First-principles data

SG4 gives Ir3In in Pm-3m (on the lattice of Pt3In) a calculated band-gap energy of 0.0 eV.